- Zn<sub>4</sub>MnTe<sub>5</sub> (space group Cm, monoclinic): r2SCAN+rVV10 and PBEsol+U largest shear thickness coupling k2 0.1 %, largest clamped film e31f 0.06 C/m², largest harvesting figure 0.04 GPa
- chalcopyrite magnesium germanium phosphide, negative charge carriers (e⁻): PBEsol on HSE06 bands + spin-orbit coupling drift mobility at 300 K (a) 530 cm²/(V s), drift mobility at 300 K (c) 380 cm²/(V s)
- Sr<sub>3</sub>HoRhO<sub>6</sub> (space group R-3c, rhombohedral): DFT (r2SCAN) electronic permittivity 4.43, ionic permittivity 8.76, refractive index 2.10, birefringence 0.189, reflectance below the gap 0.126, electronic polarisability 19.8 Å³ per formula unit
- ordered Na<sub>0.5</sub>Li<sub>0.5</sub>NbSe<sub>2</sub> (space group P-3m1, trigonal): DFT (r2SCAN) rms displacement along one axis at 0 K (Na) 0.067 Å, rms displacement along one axis at 0 K (Li) 0.098 Å, rms displacement along one axis at 0 K (Nb) 0.034 Å, rms displacement along one axis at 0 K (Se) 0.038 Å